Relaxed structures from a DFT study of these cases:
- HfCl4 adsorbed on a full inhibitor layer of (tert-butyl)(dimethylamino)dimethylsilane (bound by SiMe2(tBu)(NMe2) + H* → SiC6H15* + C2H7N; 2.1 per nm²) on amorphous SiO2 with 4.1 OH per nm²
- the reaction O-H* + HfCl4 → O-HfCl3* + HCl at a full inhibitor layer of (tert-butyl)(dimethylamino)dimethylsilane (bound by SiMe2(tBu)(NMe2) + H* → SiC6H15* + C2H7N; 2.1 per nm²) on amorphous SiO2 with 4.1 OH per nm²
- the reaction O-[C6H15Si]* + HfCl4 → O-HfCl3* + [C6H15Si]Cl at a full inhibitor layer of (tert-butyl)(dimethylamino)dimethylsilane (bound by SiMe2(tBu)(NMe2) + H* → SiC6H15* + C2H7N; 2.1 per nm²) on amorphous SiO2 with 4.1 OH per nm²
- HfCl4 adsorbed on a full inhibitor layer of (tert-butyl)(dimethylamino)dimethylsilane (bound by SiMe2(tBu)(NMe2) + H* → SiC6H15* + C2H7N; 2.1 per nm²), less one molecule per cell, on amorphous SiO2 with 4.1 OH per nm²
- the reaction O-H* + HfCl4 → O-HfCl3* + HCl at a full inhibitor layer of (tert-butyl)(dimethylamino)dimethylsilane (bound by SiMe2(tBu)(NMe2) + H* → SiC6H15* + C2H7N; 2.1 per nm²), less one molecule per cell, on amorphous SiO2 with 4.1 OH per nm²
- the reaction O-[C6H15Si]* + HfCl4 → O-HfCl3* + [C6H15Si]Cl at a full inhibitor layer of (tert-butyl)(dimethylamino)dimethylsilane (bound by SiMe2(tBu)(NMe2) + H* → SiC6H15* + C2H7N; 2.1 per nm²), less one molecule per cell, on amorphous SiO2 with 4.1 OH per nm²

They can include metastable forms and reference structures, such as a clean host or a free molecule. Learned potentials proposed many of the starting structures, and made any amorphous part.

A slab (C12H40O60Si31), relaxed in r2SCAN+rVV10 with the first 34 atoms held:
143
Lattice="12.0481 0 0 -0.1842 12.0409 0 0 0 27.5" pbc="T T F"
H 6.495 8.504 6
H 1.397 2.37 6.221
H 5.891 4.253 6.189
H 11.44 11.547 6.235
O 0.269 11.591 6.618
O 0.771 2.226 6.933
O 8.161 3.645 7.092
H 10.633 4.226 7.212
Si 6.606 3.958 7.436
Si 6.571 8.685 7.449
Si 0.771 0.764 7.654
O 7.192 10.182 7.743
H 2.94 4.14 7.884
Si 9.444 3.98 8.027
O 5.941 2.668 8.148
O 7.549 7.546 8.092
O 5.076 8.57 8.086
O 2.237 0.405 8.21
O 6.488 5.182 8.481
O 9.145 0.083 8.704
O 11.695 0.874 8.784
O 9.067 5.368 8.81
O 3.884 10.753 8.875
O 9.703 2.679 8.951
Si 7.654 6.183 8.968
Si 7.948 10.878 9
Si 3.326 0.06 9.347
Si 10.2 1.178 9.301
Si 4.285 9.267 9.312
O 8.806 9.659 9.647
O 2.968 8.441 9.835
O 6.863 11.426 10.101
O 5.329 9.28 10.562
O 2.308 11.819 10.685
Si 3.02 4.298 9.33
O 3.017 5.894 9.456
O 4.47 1.165 9.66
Si 5.364 2.514 9.667
O 4.392 3.751 9.988
O 1.817 3.591 10.155
O 7.314 6.427 10.53
Si 2.847 7.019 10.571
O 6.527 2.606 10.81
O 10.334 1.092 10.904
Si 9.201 9.47 11.214
O 1.402 6.78 11.27
O 11.732 3.274 11.524
O 10.679 10.007 11.512
O 4.133 7.026 11.575
Si 1.3 3.315 11.669
O 9.001 7.958 11.714
Si 7.105 11.481 11.7
O 9.035 3.177 11.755
Si 10.453 2.372 11.904
Si 4.962 8.397 11.91
Si 7.608 2.437 12.007
Si 7.657 7.076 11.963
Si 2.005 0.284 12.142
O 7.934 0.854 12.095
O 8.181 10.358 12.102
O 1.953 1.918 12.218
O 0.323 11.803 12.382
O 6.408 7.989 12.495
O 1.688 4.577 12.642
Si 1.162 6.125 12.744
O 5.848 11.261 12.692
Si 11.395 10.611 12.831
O 3.967 9.249 12.852
O 7.946 6.014 13.134
O 11.706 6.15 13.35
O 2.758 11.618 13.27
O 10.717 1.864 13.399
O 0.191 9.363 13.415
O 7.139 2.798 13.52
O 1.947 7.199 13.695
O 10.307 11.283 13.862
Si 3.361 10.267 13.955
Si 5.964 11.215 14.334
Si 1.145 8.459 14.373
H 8.002 10.292 14.388
Si 10.331 0.758 14.504
Si 8.27 6.349 14.708
O 9.702 7.12 14.756
O 7.147 10.214 14.831
O 6.29 0.679 14.861
Si 7.368 1.875 14.854
Si 11.209 6.559 14.874
O 2.277 9.493 14.884
O 4.574 10.677 14.932
O 8.809 1.129 14.951
H 7.035 8.195 15.161
H 4.156 3.314 15.327
O 7.124 7.257 15.382
O 0.141 7.753 15.431
O 8.501 4.982 15.538
O 11.329 0.882 15.739
H 4.002 1.591 15.689
H 7.807 4.34 15.772
O 11.312 5.299 15.876
H 10.466 4.854 16.027
C 4.133 2.578 16.136
O 7.018 2.804 16.133
H 5.78 5.63 16.597
H 3.249 2.796 16.742
H 1.16 10.772 16.827
H 10.212 10.251 16.897
H 1.968 0.377 16.956
H 9.993 2.863 17.041
H 0.539 3.121 17.112
H 4.127 5.267 17.108
Si 5.679 2.668 17.175
Si 11.57 0.344 17.294
C 1.068 11.709 17.381
H 6.059 0.251 17.54
C 5.151 5.411 17.461
C 10.122 11.056 17.633
H 9.099 11.44 17.58
C 10.039 2.548 18.087
H 7.759 4.748 18.072
H 5.161 6.309 18.09
C 5.914 1.12 18.184
C 0.472 2.825 18.162
H 9.175 1.901 18.269
C 5.646 4.204 18.266
C 11.362 1.848 18.411
H 1.369 11.508 18.412
H 1.429 2.389 18.461
H 10.259 10.607 18.619
H 9.92 3.441 18.711
H 0.326 3.74 18.747
H 5.032 0.927 18.799
C 7.031 4.503 18.848
H 6.774 1.196 18.853
H 3.663 3.695 19.063
H 7.423 3.661 19.425
C 4.666 3.945 19.421
H 6.971 5.363 19.525
C 11.36 1.421 19.883
H 4.574 4.849 20.033
H 10.522 0.757 20.111
H 5.006 3.137 20.074
H 0.235 0.906 20.162
H 11.268 2.3 20.53

A slab (C12Cl4H40HfO60Si31), relaxed in r2SCAN+rVV10 with the first 34 atoms held:
148
Lattice="12.0481 0 0 -0.1842 12.0409 0 0 0 30" pbc="T T F"
H 6.495 8.504 6
H 1.397 2.37 6.221
H 5.891 4.253 6.189
H 11.44 11.547 6.235
O 0.269 11.591 6.618
O 0.771 2.226 6.933
O 8.161 3.645 7.092
H 10.633 4.226 7.212
Si 6.606 3.958 7.436
Si 6.571 8.685 7.449
Si 0.771 0.764 7.654
O 7.192 10.182 7.744
H 2.94 4.14 7.884
Si 9.444 3.98 8.027
O 5.941 2.668 8.148
O 7.549 7.546 8.092
O 5.076 8.57 8.086
O 2.237 0.405 8.21
O 6.488 5.182 8.481
O 9.145 0.083 8.704
O 11.695 0.874 8.784
O 9.067 5.368 8.81
O 3.884 10.753 8.875
O 9.703 2.679 8.951
Si 7.654 6.183 8.968
Si 7.948 10.878 9.001
Si 3.326 0.06 9.346
Si 10.2 1.178 9.301
Si 4.285 9.267 9.312
O 8.806 9.659 9.647
O 2.968 8.441 9.835
O 6.863 11.426 10.101
O 5.329 9.28 10.562
O 2.308 11.819 10.685
Si 3.009 4.287 9.329
O 2.988 5.883 9.464
O 4.47 1.166 9.663
Si 5.364 2.518 9.666
O 4.384 3.751 9.989
O 1.809 3.555 10.141
O 7.317 6.42 10.531
Si 2.835 7.019 10.57
O 6.537 2.637 10.794
O 10.344 1.085 10.907
Si 9.198 9.483 11.22
O 1.383 6.793 11.265
O 10.673 10.021 11.535
O 11.743 3.244 11.558
O 4.128 7.019 11.567
Si 1.309 3.294 11.662
O 9.002 7.965 11.705
Si 7.097 11.489 11.705
O 9.058 3.171 11.775
Si 10.461 2.342 11.937
Si 4.964 8.388 11.903
Si 7.615 2.449 11.992
Si 7.662 7.081 11.956
Si 2.02 0.273 12.146
O 7.93 0.869 12.055
O 8.175 10.368 12.105
O 1.975 1.91 12.234
O 0.342 11.791 12.405
O 6.408 7.985 12.486
O 1.708 4.576 12.605
Si 1.155 6.114 12.73
O 5.849 11.295 12.713
O 3.979 9.229 12.858
Si 11.408 10.601 12.854
O 7.947 6.034 13.144
O 2.789 11.594 13.247
O 10.724 1.833 13.44
O 11.712 6.115 13.365
O 0.197 9.335 13.417
O 7.124 2.819 13.493
O 1.962 7.173 13.681
H 4.504 3.816 13.86
O 10.361 11.27 13.924
H 4.319 5.564 14.017
Si 3.379 10.251 13.957
Si 1.162 8.435 14.366
Si 5.941 11.289 14.364
Si 10.281 0.741 14.55
C 4.695 4.666 14.518
H 5.772 4.769 14.63
H 8.035 10.499 14.562
Si 8.269 6.445 14.7
O 9.711 7.202 14.713
O 8.706 1.013 14.81
Si 7.338 1.889 14.828
O 6.171 0.774 14.86
Si 11.186 6.564 14.873
O 2.295 9.462 14.874
O 7.142 10.319 14.88
O 4.578 10.666 14.942
H 1.771 3.475 15.095
H 7.09 8.339 15.136
H 1.447 11.918 15.237
O 7.13 7.391 15.334
H 1.586 5.191 15.45
O 0.181 7.705 15.429
O 8.472 5.12 15.593
H 7.884 4.349 15.711
C 1.977 4.249 15.836
O 11.065 0.927 15.926
O 11.182 5.326 15.901
H 4.631 7.292 15.906
O 7.208 2.845 16.116
Si 3.78 4.477 16.114
H 10.296 4.966 16.069
H 11.112 9.892 16.144
C 1.668 0.144 16.293
H 2.047 1.166 16.353
H 2.936 7.243 16.439
H 1.417 4.029 16.742
C 3.973 7.129 16.762
H 2.202 11.526 16.783
Si 12.008 0.071 17.015
Cl 4.334 2.568 17.002
H 6.364 5.583 17.031
C 11.111 10.395 17.111
C 4.2 5.757 17.421
H 4.175 7.923 17.488
H 10.072 10.44 17.452
H 11.66 9.759 17.808
C 5.659 5.629 17.862
Cl 7.297 0.265 18.045
H 11.594 2.9 17.951
Hf 6.792 2.52 18.069
H 1.264 2.553 18.233
H 2.228 5.764 18.366
H 5.774 4.764 18.532
H 5.958 6.486 18.476
C 0.251 2.383 18.607
C 3.276 5.614 18.636
C 12.003 0.884 18.716
H 9.838 1.095 18.835
Cl 8.658 3.693 18.803
H 2.054 0.395 19.133
H 3.373 4.635 19.111
C 10.658 0.673 19.414
H 3.536 6.37 19.384
C 1.061 0.224 19.555
H 0.189 2.851 19.596
H 10.262 11.655 19.578
H 0.729 11.186 19.656
Cl 5.537 2.6 20.081
H 10.658 1.168 20.391
H 1.058 0.648 20.565

A slab (C6Cl3H25HfO60Si30), relaxed in r2SCAN+rVV10 with the first 34 atoms held:
125
Lattice="12.0481 0 0 -0.1842 12.0409 0 0 0 30" pbc="T T F"
H 6.495 8.504 6
H 1.397 2.37 6.221
H 5.891 4.253 6.189
H 11.44 11.547 6.235
O 0.269 11.591 6.618
O 0.771 2.226 6.933
O 8.161 3.645 7.092
H 10.633 4.226 7.212
Si 6.606 3.958 7.436
Si 6.571 8.685 7.449
Si 0.771 0.764 7.654
O 7.192 10.182 7.744
H 2.94 4.14 7.884
Si 9.444 3.98 8.027
O 5.941 2.668 8.148
O 7.549 7.546 8.092
O 5.076 8.57 8.086
O 2.237 0.405 8.21
O 6.488 5.182 8.481
O 9.145 0.083 8.704
O 11.695 0.874 8.784
O 9.067 5.368 8.81
O 3.884 10.753 8.875
O 9.703 2.679 8.951
Si 7.654 6.183 8.968
Si 7.948 10.878 9.001
Si 3.326 0.06 9.346
Si 10.2 1.178 9.301
Si 4.285 9.267 9.312
O 8.806 9.659 9.647
O 2.968 8.441 9.835
O 6.863 11.426 10.101
O 5.329 9.28 10.562
O 2.308 11.819 10.685
Si 3.02 4.3 9.33
O 3.022 5.895 9.461
O 4.472 1.163 9.661
Si 5.361 2.514 9.661
O 4.392 3.75 9.988
O 1.819 3.592 10.154
O 7.312 6.43 10.528
Si 2.846 7.021 10.576
O 6.541 2.614 10.785
O 10.347 1.095 10.902
Si 9.193 9.466 11.216
O 1.403 6.782 11.274
O 11.742 3.277 11.529
O 10.672 10.003 11.5
O 4.13 7.034 11.584
Si 1.309 3.318 11.671
O 8.998 7.955 11.719
Si 7.111 11.492 11.702
O 9.056 3.185 11.755
Si 10.47 2.369 11.907
Si 4.967 8.397 11.915
Si 7.629 2.44 11.967
Si 7.658 7.068 11.966
Si 2.002 0.286 12.139
O 7.968 0.862 12.053
O 8.164 10.35 12.105
O 1.957 1.918 12.215
O 0.318 11.805 12.363
O 6.411 7.983 12.504
O 1.697 4.579 12.641
Si 1.163 6.123 12.748
O 5.867 11.346 12.731
Si 11.409 10.598 12.811
O 3.999 9.264 12.871
O 7.944 5.987 13.119
O 11.702 6.149 13.341
O 2.748 11.609 13.26
O 10.733 1.852 13.402
O 0.217 9.354 13.378
O 7.125 2.781 13.477
O 1.948 7.193 13.703
O 10.327 11.259 13.851
Si 3.352 10.273 13.961
Si 1.142 8.454 14.37
H 7.983 10.313 14.417
Si 5.944 11.249 14.371
Si 10.348 0.728 14.489
Si 8.273 6.25 14.705
Si 7.412 1.885 14.799
O 9.679 7.068 14.76
O 8.789 1.057 14.865
Si 11.205 6.547 14.87
O 2.273 9.488 14.885
O 7.129 10.268 14.867
O 4.55 10.713 14.946
O 6.24 0.733 14.954
H 6.941 7.986 15.266
O 7.089 7.051 15.445
O 0.113 7.765 15.412
O 8.557 4.844 15.455
O 11.281 0.862 15.768
Cl 3.447 2.106 15.812
H 7.851 4.32 15.867
O 11.349 5.29 15.868
H 10.527 4.803 16.017
O 7.022 2.741 16.118
H 10.161 10.124 16.733
H 1.079 10.813 16.794
Hf 5.443 1.923 16.99
H 9.759 2.737 17.089
Si 11.39 0.237 17.318
H 0.254 3.068 17.336
H 8.921 11.261 17.275
H 1.811 0.333 17.406
C 9.941 10.916 17.456
C 0.872 11.596 17.527
Cl 5.686 11.936 18.043
C 9.729 2.341 18.108
H 8.889 1.642 18.171
C 0.138 2.707 18.361
H 9.958 10.458 18.448
C 11.057 1.676 18.487
H 0.991 11.155 18.52
H 1.098 2.299 18.687
Cl 5.176 3.409 18.737
H 9.515 3.179 18.78
H 11.968 3.577 18.991
C 10.98 1.17 19.932
H 10.151 0.473 20.079
H 11.903 0.669 20.237
H 10.827 2.011 20.617
